DFT results

We ran the study of doping limits (r2SCAN, against HSE06's band edges) on NaHgF3 [R3c] and found that its p-type Fermi-level pinning energy above the valence-band maximum is 0.53 eV and its depth of the n-type pinning level below the bottom of the conduction band is 0.52 eV.
We ran the study of doping limits (r2SCAN+rVV10, against HSE06's band edges) on rhombohedral RbScS2 [R-3m] and found that its p-type Fermi-level pinning energy above the valence-band maximum is -0.37 eV and its depth of the n-type pinning level below the bottom of the conduction band is -0.63 eV.
We ran the study of doping limits (r2SCAN, against HSE06's band edges) on tetragonal Ba3GeO5 [P4/ncc] and found that its p-type Fermi-level pinning energy above the valence-band maximum is 0.74 eV and its depth of the n-type pinning level below the bottom of the conduction band is 1.05 eV.
We ran the study of doping limits (r2SCAN, against HSE06's band edges) on NaYS2 [R-3m] and found that its p-type Fermi-level pinning energy above the valence-band maximum is 0.65 eV and its depth of the n-type pinning level below the bottom of the conduction band is -0.47 eV.
When orthorhombic CsBeScTe3 [Cmcm] is calculated with the study of doping limits (r2SCAN, against HSE06's band edges), the p-type Fermi-level pinning energy above the valence-band maximum is -0.53 eV and the depth of the n-type pinning level below the bottom of the conduction band is 0.46 eV.